* Zr2CN (space group P4/mmm, no. 123): GGA-PBE volume 12.6 Å³ per atom
* HfZr2TaSi4 (space group Pmmm, no. 47): r²SCAN density of states within about 0.2 eV of the Fermi level 0.449 states/eV per atom
* PtTi3SiGe3 (space group Pm), on the lattice of PtNi3SiGe3: SCAN calculated band gap 0.00 eV
* InBBi2 (space group R3m): GGA-PBEsol volume 26.4 Å³ per atom
* K2SnBr6 (space group P21/c): GGA-PBE energy relative to the P4/mnc structure -8.24 meV/atom
* Al4GaP4Sb (space group Cm, no. 8), -1.5% biaxial strain parallel to (001): GGA-PBE lattice constant a 20.46 Å, lattice constant b 3.932 Å, lattice constant c 5.701 Å, density 3.182 g/cm³, mean distance to the nearest neighbour 2.398 Å, shortest distance from Al to its first shell of neighbours 2.364 Å
* IrPtSi2 (space group P21/m, no. 11): GGA-PBE shortest distance from Ir to its first shell of neighbours 2.409 Å, longest distance from Ir to its first shell of neighbours 3.029 Å
* Cs2SiF6 (space group Fm-3m, no. 225), uniaxial strain ∥ [111]: -1%: GGA-PBEsol calculated band gap 7.21 eV